Simulation summary

Compound; Symmetry; System; Theory; Remark; Result
alpha-quartz GeO2; #152; Mg-for-Ge substitution, ground-state structure at each charge state q; HSE06; not checked against measurements; "transition level above valence band (-1/-2) 2.83 eV; pressure coefficient of the transition level's height above the valence band (-1/-2) -4 meV/GPa; pressure coefficient of the transition level's depth below the conduction band (-1/-2) 60 meV/GPa"
Cl-site P in free-standing BiOCl single layer; -; -; HSE06; "the same atoms are lower as another defect; one charge is never the lowest in HSE06 (negative U); such values missed their lab check"; "transition level above valence band (0/-1) 2.26 eV; transition level below conduction band (0/-1) 1.51 eV; transition level relative to the vacuum level (0/-1) -5.92 eV"
rhombohedral LaAlO3; #167; vacancy on the Al sublattice, total spin moment of 2 μB in the +1 charge state and 1 μB in the 0 charge state, with a metastable structure in the 0 charge state; HISS; "the same atoms are lower as another defect; this method missed its lab check"; "transition level above valence band (+1/0) 1.19 eV; transition level below conduction band (+1/0) 4.97 eV"
rutile TiO2; #136; vacancy on the Ti sublattice, overall spin moment 2 μB when the defect charge is 0, 1 μB when it is -1; HISS; "one charge is never the lowest (negative U); depends on the cell's size; this method missed its lab check"; "transition level above valence band (0/-1) 1.85 eV; transition level below conduction band (0/-1) 2.30 eV"
YAG (Y3Al5O12); Ia-3d; interstitial Au; DD-RSH-CAM; "a lower state may be missing; spin-orbit coupling matters here, and is left out; less sure for a partly filled d or f shell; the carriers may be the host's own; a charge may not be stable; the host's gap may be too wide; this method missed its lab check"; "transition level above valence band (+4/+3) 1.14 eV; transition level below conduction band (+4/+3) 6.94 eV"
ZrO2; Pca21; Rh on Zr's site; G₀W₀@r2SCAN + r2SCAN relaxation energies; "less sure for a partly filled d or f shell; an unsure finite-size correction; the host's gap may be too narrow; not converged with the cell's size; not checked against measurements"; transition level above valence band (-3/-5) 4.85 eV
added Au atom in a-SiO2; -; lowest-energy site per supercell, averaged over supercells; HSE06 on r2SCAN geometries; "not checked against measurements; a learned potential made the glass"; "transition level above valence band (+1/0) 4.02 eV; transition level above valence band (0/-1) 5.13 eV"
wurtzite CdS; #186; Pd at an interstitial site; HSE06; "a lower state may be missing; less sure for a partly filled d or f shell; a charge may not be stable; this method missed its lab check"; "transition level above valence band (+2/+1) 0.10 eV; transition level below conduction band (+2/+1) 2.13 eV"
rhombohedral Bi2Te3; #166; Zn at an interstitial site; DD-RSH-CAM + a hydrogenic model with r2SCAN's band mass; "a lower state may be missing; spin-orbit coupling matters here, and is left out; this method missed its lab check"; "transition level above valence band (+2/+1) 0.70 eV; transition level below conduction band (+2/+1) 0.00 eV; transition level above valence band (+1/0) 0.70 eV; transition level below conduction band (+1/0) 0.00 eV"
sphalerite (ZnS); -; vacancy on the S sublattice next to a Cl-for-S substitution, ground-state structure at each charge state q; HSE06; "the pair may not be bound; not checked against measurements"; transition level above valence band (+3/+1) 1.28 eV
sellaite (MgF2); -; C-for-Mg substitution; HSE06; the host's gap may be too narrow; "transition level above valence band (+2/+1) 4.46 eV; transition level below conduction band (+2/+1) 5.00 eV; transition level above valence band (+1/0) 4.91 eV; transition level below conduction band (+1/0) 4.56 eV; transition level above valence band (0/-1) 5.82 eV; transition level below conduction band (0/-1) 3.64 eV"
4H-SiC; #186; vacancy on the C sublattice next to a Ge-for-Si substitution, Si_h–C_k site pair, total magnetization 0 μ_B (q = +2) and 1 μ_B (q = +1); HISS; this method missed its lab check; "transition level above valence band (+2/+1) 2.01 eV; transition level below conduction band (+2/+1) 1.67 eV"
InAl3P4; P-43m; K on In's site, an ordered alloy; r2SCAN with HSE06 band edges; "a charge may not be stable; the host's gap may be too narrow"; "transition level above valence band (+3/+1) 0.09 eV; transition level below conduction band (+3/+1) 2.31 eV"
an extra Mg atom in amorphous La2Si2O7; -; mean over cells' lowest sites; r²SCAN; "not checked against measurements; a learned potential made the glass; a charge between them is left out, as it didn't stay on the guest"; transition level above valence band (+2/0) 3.90 eV
orthorhombic SrBi2Ta2O9; #36; Mn at an interstitial site; r2SCAN with HSE06 band edges; "a lower state may be missing; less sure for a partly filled d or f shell; the host's gap is unsure"; "transition level above valence band (+5/+4) 0.97 eV; transition level below conduction band (+5/+4) 2.80 eV; transition level above valence band (+4/+3) 1.72 eV; transition level below conduction band (+4/+3) 2.05 eV; transition level above valence band (+3/+2) 2.65 eV; transition level below conduction band (+3/+2) 1.11 eV"
monoclinic HfO2; #14; vacancy on the O sublattice next to a vacancy on the Hf sublattice, on O bonded to 3 Hf at 2.08 Å on average, magnetization 2 μB per cell at charge +2 and 1 μB per cell at charge +1; r²SCAN; "one charge would lose its carrier to a band; this method missed its lab check"; "transition level above valence band (+2/+1) -0.01 eV; transition level below conduction band (+2/+1) 4.59 eV"
extra Y atom in OSG (SiCOH) in which one quarter of the bridges are CH2; -; lowest-energy site per supercell, averaged over supercells; PBEsol on r2SCAN geometries; "not checked against measurements; the glass is a bond-switching model"; "transition level above valence band (+3/+1) 1.14 eV; transition level above valence band (+1/0) 3.79 eV"
ceria (CeO2); Fm-3m; Bi on Ce's site; DD-RSH-CAM; "spin-orbit coupling matters here, and is left out; r2SCAN misplaces the host's 4f levels; a charge may not be stable; this method missed its lab check"; "transition level above valence band (+1/0) 1.64 eV; transition level below conduction band (+1/0) 3.49 eV; transition level above valence band (0/-1) 1.71 eV; transition level below conduction band (0/-1) 3.42 eV"
α-quartz SiO2; #154; Cu at an interstitial site next to a B-for-Si substitution, total spin moment of 1 μB in the -1 charge state and 0 μB in the -2 charge state, with a metastable structure in the -1 charge state; HSE06; "it has rearranged away from the named sites; one charge is never the lowest (negative U)"; "transition level above valence band (-1/-2) 4.77 eV; transition level below conduction band (-1/-2) 3.05 eV"
MgAl2O4 spinel; -; Ni-for-Al substitution; DD-RSH-CAM; "less sure for a partly filled d or f shell; the host's gap may be too wide; this method missed its lab check"; "transition level above valence band (+1/0) 1.44 eV; transition level below conduction band (+1/0) 7.80 eV; transition level above valence band (0/-1) 3.35 eV; transition level below conduction band (0/-1) 5.88 eV"
wurtzite GaN; -; N self-interstitial next to a Mn-for-Ga substitution, ground-state structure at each charge state q; DD-r2SCAN; not checked against measurements; "transition level above valence band (+1/0) 1.21 eV; pressure coefficient of the transition level's height above the valence band (+1/0) 9 meV/GPa; pressure coefficient of the transition level's depth below the conduction band (+1/0) 28 meV/GPa"
luzonite Ga3AlAs4; #215; Ni at an interstitial site, ordered phase of the alloy; r2SCAN with HSE06 band edges; "a lower state may be missing; less sure for a partly filled d or f shell"; "transition level above valence band (+1/0) 0.37 eV; transition level below conduction band (+1/0) 1.30 eV"
tetragonal perovskite PbTiO3; -; Ba-for-Ti substitution; r2SCAN with HSE06 band edges; "the host's gap is unsure; the carriers probably lie mostly on the host's atoms"; "transition level above valence band (0/-2) 0.52 eV; transition level below conduction band (0/-2) 2.54 eV"
alpha-Al2O3; -; As-for-Al substitution, overall spin moment 0 μB when the defect charge is 0, 1 μB when it is -1; HSE06; -; "transition level above valence band (0/-1) 6.05 eV; transition level below conduction band (0/-1) 2.06 eV"